Computed values

zinc-blende GaAs [F-43m], As on Ga's site next to a vacancy of Ga, net spin 0 μB at charge -1 and 1 μB at charge -2 by HSE06 + one-dimensional multiphonon theory (remark: such values missed their lab check badly, and real capture can be far faster) → direct nonradiative multiphonon electron capture cross section at T = 300 K, initial charge state -1 3.5e-15 cm², direct nonradiative multiphonon electron capture cross section at T = 150 K, initial charge state -1 3.4e-15 cm², direct nonradiative multiphonon electron capture cross section at T = 450 K, initial charge state -1 3.2e-15 cm², direct multiphonon electron capture coefficient at 300 K for the defect in charge state -1 1.7e-07 cm³/s, Ea of the electron capture cross section around 300 K, defect initially in charge state -1 0.00 eV
Hf0.5Zr0.5O2 (polar orthorhombic Pca2₁) doped with Ca on 6.25% of the cation sublattice and charge-balanced by vacancies on 3.12% of O sites, epitaxial constraint: polar phase (001), biaxial strain 0%, orientation of lowest energy for this phase, 1 SQS, Hf15Zr15Ca2O62 by r2SCAN+rVV10 (remark: not checked against measurements) → shortest pseudocubic lattice parameter 5.045 Å, intermediate pseudocubic lattice parameter 5.104 Å, longest pseudocubic lattice parameter 5.257 Å
gaseous MoO(SiClF2)Cl2 by ωB97M-V//ωB97X-D3(BJ) → spin multiplicity of the ground state 2
zinc blende Si0.5Ge0.5 [F-43m, no. 216], Sn-H pair (Sn(Ge)–H(i)), an ordered alloy, charge 0, spin 1/2, about C3v symmetry, nucleus: Ge with 4 Si at 2.39 to 2.41 Å and 1 H at 2.74 Å, 3.88 Å from the atom with the most spin, mean of 3 alike by HSE06 (remark: this charge is never the stable one; sensitive to the k-mesh; rough, as it's sensitive to the k-mesh; the isotropic part lacks core polarization) → a_iso(⁷³Ge) -12.0 MHz, ⁷³Ge axial hyperfine parameter b (defined by A∥ = a + 2b) -2.05 MHz
Si2CN4 (silicon carbodiimide nitride) [Aea2, no. 41], W atom occupying a C lattice site (W(C)) by DD-RSH-CAM → shortest W–N bond length, q = +2 1.71 Å, displacement of W from the lattice site in charge state +2 1.20 Å, shortest W–N bond length, q = +1 1.73 Å, displacement of W from the lattice site in charge state +1 1.15 Å, shortest W–N bond length, q = -1 1.76 Å, displacement of W from the lattice site in charge state -1 1.21 Å
a-InGaZnO4 obtained at a quenching rate of 3 K ps⁻¹, Zn atom (bonded to 3 O; to 4 O without the defect; 2.19 Å from the defect) at an O vacancy (charge +2; the missing O was bonded to 1 Ga and 2 Zn; nearest metals Zn at 2.2 Å, Ga at 2.7 Å, Zn at 2.8 Å, Zn at 3.0 Å and Ga at 3.5 Å) by HSE06 on r2SCAN geometries (remark: such values missed their lab check; a learned potential made the glass; includes a lasting rearrangement of the glass) → ⁶⁷Zn quadrupolar coupling constant C_Q 49.2 MHz
amorphous oxide with a metal composition of In:Ga:Zn = 3:2:1, Zn atom (bonded to 4 O; 3.47 Å from the defect) at interstitial H (charge +1; as a hydroxyl; nearest metals In at 2.4 Å, In at 2.6 Å, Ga at 3.0 Å, In at 3.1 Å and In at 3.3 Å) by LAK on r2SCAN geometries (remark: such values missed their lab check; a learned potential made the glass) → ⁶⁷Zn quadrupolar coupling constant C_Q -22.7 MHz
diamond cubic Si [Fd-3m], Ga on Si's site next to interstitial Mn, charge +1, spin 5/2, about C3v symmetry, nucleus: Si with 4 Si at 2.35 to 2.36 Å, 4.48 Å from the atom with the most spin, mean of 6 alike by HSE06 (remark: the isotropic part lacks core polarization) → smallest-magnitude principal value of the ²⁹Si hyperfine tensor -0.95 MHz, middle principal silicon-29 HFC value by magnitude -1.06 MHz, largest-magnitude principal value of the ²⁹Si hyperfine tensor -1.72 MHz
amorphous oxide with a metal composition of In:Ga:Zn = 1:4:1, Zn atom (bonded to 4 O; to 5 O without the defect; 3.63 Å from the defect) at an O vacancy holding two H (charge +2; as one H on metal and a hydroxyl; the missing O was bonded to 3 Ga; nearest metals Ga at 1.5 Å, Zn at 2.9 Å, Ga at 3.0 Å, Ga at 3.0 Å and Ga at 3.0 Å) by LAK on r2SCAN geometries (remark: such values missed their lab check; a learned potential made the glass; includes a lasting rearrangement of the glass) → ⁶⁷Zn quadrupolar coupling constant C_Q -19.9 MHz
c-indium oxide, C-Sn pair (C(O)–Sn(In)), charge 0, spin 1/2, on the In site with 6 O at a mean 2.18 Å, about C1 symmetry, nucleus: O with 4 In at 2.16 to 2.21 Å, 2.91 Å from the atom with the most spin by HSE06 → ¹⁷O A_iso -21.8 MHz, axial component of the ¹⁷O hyperfine tensor, (A∥ − A_iso)/2 -6.86 MHz, ¹⁷O quadrupolar coupling constant CQ 1.11 MHz, η 0.50, site spin magnetisation (Voronoi-cell integration) 0.043 electrons, l = 0 projected spin population in the atom's PAW sphere 0.003 electrons
Os2Al3 [I4/mmm], free-standing 1.34 nm diameter [100] nanowire, 32 atoms per repeat, as Al19Os13 by RPBE on rescaled r2SCAN geometries (remark: functionals differ widely on its moments; its moments gain little, and may vanish with more k-points) → electronic density of states at the Fermi energy, N(EF) 0.589 states/(eV atom)
isolated P atom on a single WS2 layer by rev-vdW-DF2 (remark: not checked against measurements) → Ead, free-atom reference (negative for exothermic adsorption) -0.724 eV